At the SevenNet-l3i5 (machine-learned potential) level, ordered HgS₀.₇₅Se₀.₂₅ (P3m1) shows a formation energy of -0.15 eV per atom.

At the DFT (PBEsol) level, Mo₃Pt₅ (Cmmm) shows a formation energy of -0.24 eV per atom.

According to SOGGA11, Ni₃Cu₃Ga₂ (Pmmm) has a formation energy of -0.21 eV per atom.

According to rev-vdW-DF2, HfPtSe4 (P1) has a formation energy of -0.80 eV per atom.

At the hybrid DFT (HSE06) level, In₂Ga₂PSb₃ (P4mm) (remark: doubtful: it includes the strain energy of another functional's geometry) shows a formation energy of 0.11 eV per atom.

At the PBEsol+D3(BJ) level, NaAlS₂ (P3̄m1) shows a formation energy of -1.45 eV per atom.

At the RPA@r2SCAN level, Pb2SeS (P-4m2) shows a formation energy of -0.35 eV per atom.

At the vdW-DF-cx level, Ba4Sn3O10 (I4/mmm) (remark: doubtful: it includes the strain energy of another functional's geometry) shows a formation energy of -2.51 eV per atom.